Calculated properties

At the rev-vdW-DF2//r²SCAN+rVV10 level, the reaction 1/2 O2(g) → O(surface) on Ge(100)-(2×1), with one Cl on each dimer atom, after adsorbing 6.3 O per nm² (1.28 nm² cell) (remark: r2SCAN+rVV10 missed its lab check on metals; a rebuilt layer, which a real surface needn't reach) shows a mean reaction energy between zero coverage and this coverage of -2.39 eV and an interval-averaged reaction energy (coverage from 3.1/nm² to the current coverage) of -2.50 eV.